Simulation summary

[DFT (r2SCAN)] 1:2 ordered perovskite Ba₃CaNb₂O₉, (01-12) surface plane: valence band maximum below the vacuum level = 5.55 eV
[DFT (r2SCAN)] orthorhombic As₂O₅, (010) surface plane: valence band maximum below the vacuum level = 9.38 eV
[DFT (r2SCAN)] CsNbN2 (Fd-3m), (111) surface: valence band maximum below the vacuum level = 2.66 eV
[DFT (r2SCAN)] monoclinic YO(OH), (001) surface plane: valence band maximum below the vacuum level = 4.89 eV
[r2SCAN+rVV10] Na₂MgBr₄ (Pbam), (111) surface plane: valence band maximum below the vacuum level = 6.79 eV
[DFT (r2SCAN)] ThNb₂O₇ (Cmcm), (010) surface plane: valence band maximum below the vacuum level = 8.00 eV
[r2SCAN+rVV10] CaLa₂Te₄ (P2/m), (111) surface plane: valence band maximum below the vacuum level = 5.11 eV
[DFT (r2SCAN)] Ca11Fe2N10 (Cm), (010) surface: valence band maximum below the vacuum level = 1.96 eV